First-principles data

| Formula | Symmetry | Functional | Remark | Result | experimental value |
|---|---|---|---|---|---|
| La2O2Te | I4/mmm | HSE06+BSE | doubtful | E<sub>B</sub> of the lowest-lying direct exciton 0.347 eV; lowest optically allowed excitonic transition energy 2.568 eV | - |
| Heusler Co<sub>2</sub>GaMn | - | MS-PBEl | - | density of states within about 0.2 eV of the Fermi energy 0.570 states/eV per atom; Fermi velocity averaged over the Fermi surface 2.290 10⁵ m/s; spin polarisation in the vicinity of the Fermi level 57.94 %; maximum local spin moment 2.787 μ_B | ordered moment = 3 μB (L21, for Mn) |
| Ba<sub>2</sub>FeH<sub>6</sub> | Fm-3m | r²SCAN | doubtful | CBM effective mass 1.25 m_0 | - |
| Ca5S4Se | C2/m | r²SCAN | - | lowest zone-centre optic mode frequency (negative when imaginary) 105.5 cm⁻¹ | - |